Compound & Case & Method & Remark & Result \\
\hline
Si substituting for Ni at the coincidence interface of NiAl(110) with bcc Ta(110) & 1 solute per 0.70 nm², 2:3 surface unit cell match, twist angle 0°, Ta strain 0.1% and 0.1% & DFT (r2SCAN) & not checked against measurements; an idealized interface, with no sites tried inside the Ta; a lower, rearranged form isn't counted; the conductor would break within itself first & free-surface segregation energy from a substitutional site in bulk NiAl (negative if bound) (solute on the Ta fracture surface) -1.76 eV \\
P incorporated on an interfacial Al lattice site in a commensurate NiAl(110)/Ru(0001) heterostructure & 1 solute per 0.93 nm², 8:15 surface unit cell match, twist angle 30°, Ru strain -0.2% and -2.2% & DFT (r2SCAN) & not checked against measurements; an idealized interface, with no sites tried inside the Ru; the conductor would break within itself first & free-surface segregation energy from a substitutional site in bulk NiAl (negative if bound) (solute on the Ru fracture surface) -0.69 eV \\
Al substituting for Ni at the coincidence interface of NiAl(110) with O-terminated α-quartz SiO2(0001) & one antisite atom per 1.74 nm², matched at 15:8 surface cells, rotated by 30°, SiO2 strained by 2.9% and 0.8% & DFT (r2SCAN) & not checked against measurements; an idealized interface, with no sites tried inside the SiO2; the partner has distorted; the conductor would break within itself first; the fracture surfaces are metastable; the bare oxygen-rich face may have a lower form & free-surface segregation energy of an antisite atom from a substitutional site in bulk NiAl to the NiAl fracture surface (negative if bound) -3.08 eV \\
Al in place of Ni at the NiAl(110) / 3C-SiC(111) (Si-terminated) coincidence interface & interface supercell with 10:14 surface cells, twist 10.9°, SiC strain components 1.4% and -0.6%, 1 antisite atom per 1.16 nm² & DFT (r2SCAN) & not checked against measurements; an idealized interface, with no sites tried inside the SiC; a lower, rearranged form isn't counted; a lower, rearranged form on a fracture surface isn't counted; includes a transfer of charge that parted faces wouldn't have & free-surface segregation energy from a substitutional site in bulk NiAl (negative if bound) (antisite atom on the SiC fracture surface) -0.97 eV \\